Computed values

| Formula | Space group | System | Theory | Result |
|---|---|---|---|---|
| Lu5N4 | R-3m | on the lattice of Sc5N4 | rVV10 | computed VBM–CBM gap 0.0 eV |
| Sn2Si3Ge3 | Cm | - | HSE06 | average volume per atom 24 Å3/atom |
| CsZnP | P-6m2 | - | HSE06 | computed VBM–CBM gap 1.4 eV |
| CuGa$_2$AsTe$_2$ | I-4m2 | - | PET-MAD-S 1.6 (machine-learned potential) | formation energy from the elements -0.4 eV atom⁻¹ |